Calculated properties

Q: What does r2SCAN give for amorphous Zr54Cu28Al18 (remark: a learned potential made the glass; this method failed its lab check)?
A: The sum of electronic and vibrational thermal conductivities at room temperature is 4.67 W/mK, the electron thermal conductivity at room temperature is 4.14 W/mK and the vibrational contribution to the thermal conductivity at room temperature is 0.53 W/mK.